langasite TaFe3Ba3Si2O14 / r2SCAN+U / density 5.16 g/cm^3 / energy relative to the most stable decomposition products -1 meV/atom
La2SrSi2S2 (space group R-3m, #166) / DFT (PBEsol) / density 4.89 g/cm^3 / energy relative to the most stable decomposition products -11 meV/atom / total DOS at the Fermi energy 0.26 per eV per atom
CaCo2GeO6 (space group C2/m) / r2SCAN meta-GGA / density 4.78 g/cm^3 / energy relative to the most stable decomposition products -12 meV/atom / cohesion energy 5.19 eV/atom
Sb2Te2Se (space group P-3m1, #164) / r2SCAN+rVV10 / density 6.11 g/cm^3 / energy relative to the most stable decomposition products -9 meV/atom / cohesion energy 2.85 eV/atom
Be3Ru (space group I4/mmm, #139) / r2SCAN meta-GGA / density 5.69 g/cm^3 / energy relative to the most stable decomposition products 47 meV/atom / cohesion energy 4.78 eV/atom / total DOS at the Fermi energy 0.08 per eV per atom
CaRu2O6 (space group P-31m) / r2SCAN meta-GGA / density 4.93 g/cm^3 / energy relative to the most stable decomposition products -43 meV/atom / cohesion energy 5.18 eV/atom
Pt2IrNi2 (space group C2/m, #12) / r2SCAN+rVV10 / density 17.55 g/cm^3 / energy relative to the most stable decomposition products 90 meV/atom / cohesion energy 5.94 eV/atom / total DOS at the Fermi energy 0.93 per eV per atom
BeCd4Te5 (space group I-4, #82) / r2SCAN+rVV10 / density 5.74 g/cm^3 / energy relative to the most stable decomposition products 11 meV/atom / cohesion energy 2.65 eV/atom
Al4AgCs3O8 (space group Pca2_1, #29) / r2SCAN meta-GGA / density 4.71 g/cm^3 / energy relative to the most stable decomposition products 73 meV/atom / cohesion energy 5.18 eV/atom
In2CdSiO6 (space group Cmc2_1, #36) / r2SCAN meta-GGA / density 6.32 g/cm^3 / cohesion energy 4.80 eV/atom
Bi2SbTe4 (space group R-3m, #166) / r2SCAN+rVV10 / density 7.38 g/cm^3 / energy relative to the most stable decomposition products 81 meV/atom / cohesion energy 2.70 eV/atom / total DOS at the Fermi energy 0.47 per eV per atom
Sc2OS (space group P6_3/mmc, #194) / r2SCAN+rVV10 / density 4.08 g/cm^3 / energy relative to the most stable decomposition products 128 meV/atom / cohesion energy 6.18 eV/atom / total DOS at the Fermi energy 0.13 per eV per atom
GaSO3Cl2F (space group P1, #1) / r2SCAN+rVV10 / density 2.52 g/cm^3 / energy relative to the most stable decomposition products 33 meV/atom / cohesion energy 3.79 eV/atom
Ta3Ti (space group Fm-3m, #225) / r2SCAN meta-GGA / density 13.73 g/cm^3 / energy relative to the most stable decomposition products 62 meV/atom / cohesion energy 7.08 eV/atom / total DOS at the Fermi energy 1.37 per eV per atom
ScPt2B (space group P6222) / r2SCAN meta-GGA / density 12.29 g/cm^3 / cohesion energy 6.40 eV/atom / total DOS at the Fermi energy 0.16 per eV per atom
LuPr2CsI2O12 (space group P-3, #147) / r2SCAN0 / density 5.87 g/cm^3 / energy relative to the most stable decomposition products 30 meV/atom
CrVO4H2 (space group Pmn2_1, #31) / r2SCAN+rVV10 / density 4.22 g/cm^3 / energy relative to the most stable decomposition products 10 meV/atom / cohesion energy 5.13 eV/atom
Be2TeO5 (space group C2/c, #15) / r2SCAN meta-GGA / density 4.80 g/cm^3 / energy relative to the most stable decomposition products 137 meV/atom / cohesion energy 4.87 eV/atom
LiNO3 (lithium nitrate) (space group R-3c, #167) / r2SCAN meta-GGA / density 2.42 g/cm^3 / energy relative to the most stable decomposition products -271 meV/atom / cohesion energy 3.98 eV/atom; vs experiment: density 2.38 g/cm³ (298 K)
wurtzite beryllium sulphide / r2SCAN+rVV10 / density 2.37 g/cm^3 / energy relative to the most stable decomposition products 8 meV/atom / cohesion energy 4.71 eV/atom; vs experiment: BeS (F-43m): cohesive energy 200 kcal/mol (four-coordinate structure); BeS (ZnS type, F-43m): density 2.36 g/cm³
Ti7Be4PbSr6BaO26 (space group P1, #1) / r2SCAN meta-GGA / density 5.27 g/cm^3 / energy relative to the most stable decomposition products 48 meV/atom / cohesion energy 6.27 eV/atom
RuV2Si (space group F-43m, #216) / r2SCAN meta-GGA / density 7.36 g/cm^3 / energy relative to the most stable decomposition products 87 meV/atom / cohesion energy 5.63 eV/atom / total DOS at the Fermi energy 0.56 per eV per atom
TcSc2LuC4 (space group Immm, #71) / r2SCAN meta-GGA / density 7.06 g/cm^3 / cohesion energy 6.65 eV/atom / total DOS at the Fermi energy 0.229 per eV per atom
L21 TiFe2Ge / r2SCAN+rVV10 / density 8.24 g/cm^3 / energy relative to the most stable decomposition products 77 meV/atom / cohesion energy 5.03 eV/atom
K2Li2Ba4Ag4Po3Te9 (space group Pmm2) / DFT (PBEsol) / density 6.49 g/cm^3 / total DOS at the Fermi energy 0.10 per eV per atom
Ni3Mg2Ge (space group P6_3/mmc, #194) / r2SCAN+rVV10 / density 6.21 g/cm^3 / energy relative to the most stable decomposition products -51 meV/atom / cohesion energy 4.08 eV/atom / total DOS at the Fermi energy 0.39 per eV per atom
Ti3HfN5 (space group Cmcm, #63) / r2SCAN meta-GGA / density 7.12 g/cm^3 / energy relative to the most stable decomposition products 0 meV/atom / cohesion energy 6.74 eV/atom / total DOS at the Fermi energy 0.25 per eV per atom
NiCo2Fe3Si2 (space group P-4m2, #115) / r2SCAN meta-GGA / density 7.53 g/cm^3 / energy relative to the most stable decomposition products 28 meV/atom / cohesion energy 5.03 eV/atom / total DOS at the Fermi energy 0.49 per eV per atom
Mo3In2ZnN6 (space group R3m, #160) / r2SCAN+rVV10 / density 7.69 g/cm^3 / energy relative to the most stable decomposition products 74 meV/atom / cohesion energy 4.85 eV/atom / total DOS at the Fermi energy 0.38 per eV per atom
TiHf5Ba2Ra4O18 (space group Amm2, #38) / r2SCAN meta-GGA / density 9.08 g/cm^3 / energy relative to the most stable decomposition products 3 meV/atom / cohesion energy 6.81 eV/atom
Ta2Se (space group C2/m, #12) / r2SCAN meta-GGA / density 12.65 g/cm^3 / energy relative to the most stable decomposition products 163 meV/atom / cohesion energy 6.51 eV/atom / total DOS at the Fermi energy 0.49 per eV per atom
GeS (germanium monosulfide) (space group Cmcm, #63) / r2SCAN+D4 / density 3.59 g/cm^3 / energy relative to the most stable decomposition products 27 meV/atom; vs experiment: GeS (amorphous): density 3.31 g/cm³ (freshly precipitated powder)